## adsorbate-free TiN(100) paired with non-crystalline SiO2 bearing 4.1 OH per square nanometre, initial uptake of bis(tert-butylimido)bis(dimethylamido)molybdenum after the inhibitor pyridine (100 Pa; a layer with a one-molecule gap in each cell wherever it stays), precursor pressure of 10 Pa
transition-state theory on rev-vdW-DF2//r2SCAN+rVV10 (no better than guessing on published processes) results
remark: this method missed its lab check on sticking probabilities; first steps on ideal surfaces, not a film's selectivity; one patch of a glass that a learned potential made; the limits are for a further step that takes 1 s or no time; the slab has a lower form; this approach missed its lab check on selectivity; uptake on SiO2 may be too high; uptake on TiN(100) is rough
lower limit of the base-10 logarithm of the rate of uptake on TiN(100) relative to that on SiO2 at 150 °C: -31.4
lower limit of the base-10 logarithm of the rate of uptake on TiN(100) relative to that on SiO2 at 250 °C: -29.8
lower limit of the base-10 logarithm of the rate of uptake on TiN(100) relative to that on SiO2 at 350 °C: -28.7
upper limit of the base-10 logarithm of the uptake rate on TiN(100) relative to SiO2 at 150 °C: -21.2
upper limit of the base-10 logarithm of the uptake rate on TiN(100) relative to SiO2 at 250 °C: -19.3
upper limit of the base-10 logarithm of the uptake rate on TiN(100) relative to SiO2 at 350 °C: -18.0